Computed values

Formula & Symmetry & Case & Functional & Remark & Result \\
\hline
Ag8In8AsTe7Se8 & C2, monoclinic & - & HSEsol & - & energy of formation -0.39 eV/atom \\
Ni2VO2(BO3) & P21212 & - & r2SCAN+U & - & bulk modulus 187 GPa \\
Er2(SeO3)3 & P-1, triclinic & (111) facet & r²SCAN & 4f levels left out & ionization energy 7.28 eV \\
Ba3Lu2O7 & I4/mmm & - & r²SCAN & - & energy of formation -3.00 eV/atom \\
CaNiVO(PO4)2 & Pnma & interstitial S & r2SCAN+U & with one O atom pushed out of its site & binding energy of one added S atom -3.00 eV; volume that one added S atom takes up 25.2 Å³ \\
Ga8As7N & F-43m, cubic & - & r2SCAN+rVV10 & - & bulk modulus 80 GPa \\
Ca2Pt2Ge & C2/c, monoclinic & (110) facet & r²SCAN & - & work function 2.41 eV \\
Li2In3SbO8 & R-3m, rhombohedral & - & HSE06 & - & computed band gap 3.69 eV \\
Li4Hf3S8 & R-3m & - & r2SCAN+rVV10 & - & bulk modulus 55 GPa \\
BaSiF6 & R-3m, rhombohedral & - & r2SCAN+U ΔSCF, scaled to measurement & - & estimated energy of Ce³⁺'s lowest 4f-5d absorption 5.60 eV \\
Cu8Al7NbO16 & R-3m, rhombohedral & (201) facet & r²SCAN & perhaps lowered by a distortion & surface energy 0.91 J/m2 \\
La2TaN3 & C2/c & - & r²SCAN & - & shear modulus 67 GPa; Young's modulus 174 GPa \\
Sr7Zr(BO3)6 & R-3, rhombohedral & - & r²SCAN & - & shear modulus 38 GPa; Young's modulus 89 GPa \\
FeIr & Pm-3m, cubic & - & r²SCAN & - & mean energy of a set of vacancies 1.26 eV \\
Er3Cu3Sb4 & I-43d, cubic & temperature: 300, doping: 20 & r2SCAN with spin-orbit coupling & - & conductivity mass with 10²⁰ electrons per cm³ at 300 K 0.35 mₑ; peak power factor with electrons at 300 K for 10 fs 3.9 μW/(cm K²); peak power factor with electrons at 300 K for 10 fs along the best axis 3.9 μW/(cm K²); conductivity mass with 10²⁰ holes per cm³ at 300 K 0.88 mₑ; peak power factor with holes at 300 K for 10 fs 9.3 μW/(cm K²); peak power factor with holes at 300 K for 10 fs along the best axis 9.3 μW/(cm K²) \\
RbPt5Ge2 & P4/mmm, tetragonal & (001) facet & PBEsol & - & surface energy 0.33 J/m2 \\
sulvanite Cu3NbTe4 & P-43m & - & r²SCAN & - & density 6.22 g/cm³; energy above competing phases -101 meV/atom; cohesive energy 3.76 eV/atom \\
Sb2POF13 & P21/c, monoclinic & neutral vacant Sb site (VSb), Sb-rich & r2SCAN+rVV10 & - & defect formation energy 12.35 eV \\
Lu17Al6HfO36 & P1, triclinic & - & r²SCAN & - & density 8.75 g/cm³; energy above competing phases 60 meV/atom; cohesive energy 7.06 eV/atom \\
Li2Sr2Ni15 & R-3m, rhombohedral & - & r²SCAN & - & density 7.22 g/cm³; energy above competing phases 6 meV/atom; cohesive energy 4.02 eV/atom; states at Fermi level 0.89 per eV per atom \\
Sr4Rh & Cmce, orthorhombic & - & r²SCAN & - & surface energy of the lowest termination of the easiest face 0.30 J/m²; work function of the lowest termination of the easiest face 2.56 eV \\
Ti2VO5 & C2/c, monoclinic & - & r2SCAN+U & - & bulk modulus 189 GPa \\
Pb2Bi2Te5 & P-3m1, trigonal & - & HSE06+D3 & - & volume 32.4 Å³/atom \\
ThTa2O7 & C2/m, monoclinic & - & derived from HSE06, and from the study of self-trapping (r2SCAN, with the carrier's self-interaction removed) & - & computed band gap less the depth of the self-trapped hole's level 2.05 eV \\